First-principles data

1. Al transport along the Σ7 symmetric tilt grain boundary of fcc Cu (boundary plane (321), tilt axis [-111]): r2SCAN (remark: this method missed its lab check) segregation energy from its most stable site in bulk Cu (negative if bound) -0.13 eV